First-principles data

substitutional Cl at the O site in amorphous InGaZnO₄, O site coordinated by one Ga (1.90 Å), one Zn (2.13 Å) and two In (2.18, 2.25 Å) in the pristine host, Fermi level at CBM, relative to ½Cl₂ and ½O₂ by HSE06 (relaxed in HSE06) (remark: a learned potential made the glass; not checked against measurements; one site in one model; the ion has left its site, so it's more like an interstitial near a neutral vacancy; includes a lasting rearrangement of the glass) => formation energy (charge -1) 2.75 eV
CCHCH(O)CHCHC adsorbed on Ru(10-15) by RPBE//rev-vdW-DF2 (remark: the same calculation in rev-vdW-DF2 missed its lab check) => formation energy (against CH4(g), H2O(g) and H2(g)) 8.28 eV
MoCl2 adsorbed on Mo(110) precovered with 6.2 I per nm², 1.12 nm² cell by RPBE//rev-vdW-DF2 (remark: the same calculation in rev-vdW-DF2 missed its lab check on clean surfaces) => formation energy (against Mo(s), HCl(g) and H2(g)) -0.21 eV, change in adsorption energy from the clean surface (positive if weaker) 1.98 eV